At the r²SCAN+rVV10 level, manganese-doped HfO2, antipolar orthorhombic phase (Pbca), 9.38% of cation sites doped, 4.69% of oxygen sites vacant as compensation (stress-free, one quasi-random Hf29Mn3O61 cell) shows an average Bader charge per Mn atom of 1.52 e, an average Bader charge per Hf atom of 2.72 e and an average Bader charge per O atom of -1.37 e.